Calculated properties

[RPBE//rev-vdW-DF2] EtCpH adsorbed on Al/Ru-terminated RuAl(110), EtCpH: 1-ethylcyclopentadiene (remark: the same calculation in rev-vdW-DF2 missed its lab check): adsorption energy (negative values indicate binding) = -0.51 eV, ΔE_f [CH4(g)/H2(g) reference] = 7.44 eV
[HSE06] β-Ga2O3, oxygen vacancy next to a sulfur dopant on an oxygen site, charge +1, spin 1/2, on the O site with 3 Ga at a mean 1.91 Å and the O site with 3 Ga at a mean 1.91 Å, about C1 symmetry, nucleus: Ga with 5 O at 1.93 to 2.09 Å and 1 S at 2.37 Å, 4.5 Å from the atom with the most spin (remark: this charge is never the stable one; the isotropic part lacks core polarization): gallium-69 contact hyperfine constant = 119 MHz, Ga-69 dipolar hyperfine constant A_dip (A∥ = A_iso + 2A_dip) = 4.01 MHz
[PBEsol on rescaled r2SCAN geometries] ScAl in Pm-3m, isolated [111] nanowire with a diameter of 1.26 nm, made, 38 atoms/cell, cell formula Al19Sc19, 300 K, I ∥ wire axis (remark: not checked against measurements; partly reconstructed from the ideal cut; functionals differ widely on its moments): ballistic Landauer conductance at μ − E_F = -0.2 eV = 3.77 G₀, ballistic Landauer conductance at μ − E_F = -0.1 eV = 4.17 G₀, ballistic Landauer conductance at μ − E_F = +0.1 eV = 4.64 G₀, ballistic Landauer conductance at μ − E_F = +0.2 eV = 2.81 G₀
[PBEsol on HSE06 geometries] cubic Y2O3 in Ia-3, titanium dopant on an yttrium site, charge +2, spin 1/2, on the Y site with 6 O at a mean 2.28 Å, about C1 symmetry, nucleus: Ti with 5 O at 1.85 to 2.13 Å, part of the defect, 2.93 Å from the atom with the most spin (remark: transition-metal guests' couplings missed their lab check): isotropic hyperfine parameter a for ⁴⁷Ti = 0.49 MHz, dipolar hyperfine constant T for ⁴⁷Ti (A∥ = a_iso + 2T) = 0.06 MHz
[rev-vdW-DF2] the reaction AlH3(N(CH3)3)* → AlH2(N(CH3)3)* + H* on Al-terminated γ-TiAl(110) precovered with 6.6 I per nm², 1.37 nm² cell (remark: this method missed its lab check on clean surfaces' barriers; the surface itself rearranges; the layer rearranges into a higher form than its reference, and a lower one may exist; may include a further rebuilding of the surface; any barrier to entering the layer is left out; no saddle was found on the path): E_max(proposed path) − E(gas-phase reactant) = -0.96 eV
[PBEsol on HSE06 geometries] rutile GeO2 in P42/mnm, oxygen vacancy next to an aluminum dopant on a germanium site, charge 0, spin 1/2, about C2v symmetry, nucleus: Ge with 6 O at 1.87 to 1.91 Å, 3.42 Å from the atom with the most spin, mean of 4 alike (remark: this charge is never the stable one; the isotropic part lacks core polarization): isotropic ⁷³Ge hyperfine constant = -17.6 MHz, b(⁷³Ge) (hyperfine tensor with A∥ = a + 2b) = -0.27 MHz
[HSE06 on r2SCAN geometries] amorphous Ga-Zn oxide (Ga:Zn = 1:1), Zn atom (bonded to 4 O; 4.00 Å from the defect) at an O vacancy (charge 0; the missing O was bonded to 2 Ga and 1 Zn; nearest metals Ga at 1.5 Å, Ga at 1.6 Å, Zn at 2.3 Å, Zn at 3.3 Å and Ga at 3.6 Å) (remark: such values missed their lab check; a learned potential made the glass): ⁶⁷Zn quadrupole coupling constant (C_Q) = -23.0 MHz
[DD-r2SCAN] 3C-SiC in F-43m, aluminum dopant on a silicon site, overall spin moment 1 μB when the defect charge is 0, 0 μB when it is -1 (remark: from an extrapolated curve; such barriers missed their lab check, and real ones can be far lower): classical thermal barrier for hole capture from the 1D configuration-coordinate model, starting charge state -1 = 0.01 eV, Marcus barrier height for hole trapping at the defect with charge -1 = 0.00 eV
[r2SCAN ΔSCF on r2SCAN+rVV10 geometries] clean InAs(110) slab, Cl atom (in ClMoO2; bonded to Mo) of the adsorbed product of the step MoO2Cl2 → MoO2Cl* + Cl*, at a coverage of 0.64/nm² (remark: not checked against measurements; the product may have lower forms; less sure, as electrons probably drifted into a level that the hole pulls down): Cl 2p3/2 XPS chemical shift referenced to the Cl atom bonded to Mo in the free MoO2Cl2 molecule = -2.40 eV, core-hole screening part of the Cl 2p3/2 CLS relative to Cl bonded to Mo in an isolated MoO2Cl2 molecule = -2.16 eV
[r2SCAN+rVV10] wurtzite-phase Al0.67Sc0.33N in which phosphorus occupies 2.08% of the anion positions, σ = 0, Al32Sc16PN47 SQS (one configuration), homogeneous P reversal, wurtzite → h-BN-like → inverted wurtzite (remark: this method missed its lab check; real films switch at far lower fields): homogeneous-switching coercive field from the path's steepest slope, forward = 14.5 MV/cm, intrinsic coercive field from the maximum slope of the switching path, backward = 14.0 MV/cm
[binary-encounter-Bethe (BEB) theory on G0W0 levels//ωB97X-D3(BJ)] gaseous Mo(NtBu)Br, name: bromo(tert-butylimido)molybdenum (remark: not checked against measurements): Maxwellian electron-impact ionization rate coefficient at T_e = 2 eV = 9.4e-16 m³/s, Maxwellian electron-impact ionization rate coefficient at T_e = 3 eV = 6.6e-15 m³/s, Maxwellian electron-impact ionization rate coefficient at T_e = 5 eV = 3.8e-14 m³/s, Maxwellian electron-impact ionization rate coefficient at T_e = 10 eV = 1.8e-13 m³/s
[DD-PBE0 on HSE06 geometries] wurtzite AlN in P63mc, Cr on Al's site, charge +2, spin 1/2, about Cs symmetry, nucleus: Cr with 4 N at 1.79 to 1.81 Å, part of the defect and with the most spin (remark: not checked against measurements): nuclear quadrupole coupling e²qQ/h of ⁵³Cr = -31.2 MHz
[HSE06] hydrogen interstitial near the interface between orthorhombic HfO2(100) and amorphous SiO2, distance to interface 1 = 6.4 Å, in a-SiO2, CN(O) = 1 at q = +1, CN(Si) = 1 at q = -1 (remark: one site in one model; a metastable level; the H stays a proton, with its electrons on the stack's own atoms; this method missed its lab check; includes rebonding): Franck–Condon level for the 0 → +1 charge change, measured up from the VBM of orthorhombic HfO2 = 1.05 eV, relaxation energy after the vertical transition from charge 0 to +1 = 3.67 eV, mass-weighted displacement ΔQ between charge states +1 and 0 = 9.3 amu^½ Å
[PBEsol on HSE06 geometries] ordered Hf0.5Zr0.5O2 in Pc, titanium dopant on a hafnium site next to an aluminum dopant on a hafnium site, polar orthorhombic phase, Hf and Zr in alternate (001) planes, charge 0, spin 1/2, about C1 symmetry, nucleus: Al with 6 O at 1.87 to 2.02 Å, part of the defect, 1.87 Å from the atom with the most spin (remark: a lower, rearranged state exists; the isotropic part lacks core polarization): isotropic ²⁷Al HFCC = -25.7 MHz, axial part b of the aluminum-27 hyperfine interaction (A∥ = A_iso + 2b) = 1.07 MHz
[HSE06] h-BN in P63/mmc, carbon dopant on a boron site next to an aluminum dopant on a boron site, at the measured lattice, charge 0, spin 1/2, about C1 symmetry, nucleus: N with 1 C at 1.43 Å and 2 B at 1.45 to 1.49 Å, 1.43 Å from the atom with the most spin: isotropic ¹⁴N hfcc = -4.67 MHz, ¹⁴N dipolar HFCC A_dip (A∥ = A_iso + 2A_dip) = 1.02 MHz, ¹⁴N quadrupole coupling constant e²qQ/h = 2.43 MHz, electric field gradient asymmetry parameter = 0.29, net spin within the atom's Voronoi cell = 0.021 electrons, net s-electron spin within the atom's projector augmented-wave sphere = -0.002 electrons
[harmonic transition-state theory on RPBE//rev-vdW-DF2] the reaction HI* → H* + I* on Co/Si-terminated CoSi(100) precovered with 6.0 I per nm², 1.17 nm² cell: log10 of the reverse rate coefficient in s⁻¹ per surface site at 300 °C, for unit coverages of the reacting species = 7.8, common logarithm of the reaction probability per surface collision from the gas phase at 300 °C, layer blocking not included = -12.8